Calculated properties

Cs₂KLaCl₆ [No. 225] by r2SCAN0 → average volume per atom 37.8 Å^3/atom
Ac₂Ti₂O₇ [No. 36] by r²SCAN → average volume per atom 13.3 Å^3/atom
K₂FeI₄ [No. 11] by r2SCAN+rVV10 → average volume per atom 39.9 Å^3/atom
Sc₂CoNi [No. 225] by GGA-PBE → average volume per atom 15.5 Å^3/atom
MnCl₂ [No. 224] by r2SCAN+U+rVV10 → average volume per atom 26.7 Å^3/atom
(H₃O)KBeF₄ [No. 143] by r2SCAN+rVV10 → average volume per atom 11.1 Å^3/atom
BaInS₂Cl [No. 26] by r2SCAN+rVV10 → average volume per atom 27.6 Å^3/atom
CaNiSi [No. 129] by r²SCAN → average volume per atom 18.4 Å^3/atom